3-hexyne adsorbed on hydroxylated anatase TiO2(001), with 4.7 terminal OH per nm², molecular adsorption, coverage 0.78 nm⁻² by RPBE-D3//r2SCAN+rVV10 (remark: not checked against measurements; the real surface's reconstruction is left out) => adsorption energy (negative if bound) -0.78 eV
AlCl3 adsorbed on α-cristobalite SiO2(101) with 2.4 OSiMe3 and 2.4 OH per nm², coverage 0.61 per nm², intact by HSE06-D3//r2SCAN+rVV10 (remark: not checked against measurements; distant slab atoms move, so it may depend on the cell's size; one of several forms of this termination; counts from the monomer, though the vapour can be largely dimers) => adsorption energy (negative if bound) -1.65 eV
atomic O adsorbed on a free sheet of graphene, adsorbate density 0.77 nm^-2 by rev-vdW-DF2//r2SCAN+rVV10 (remark: not checked against measurements) => adsorption energy (negative if bound) -2.14 eV, adsorption energy (against half a free O2 molecule) 0.95 eV
H2 on Al-terminated gamma-TiAl(110) by RPBE//rev-vdW-DF2 (remark: the same calculation in rev-vdW-DF2 missed its lab check) => adsorption energy (negative if bound) 0.00 eV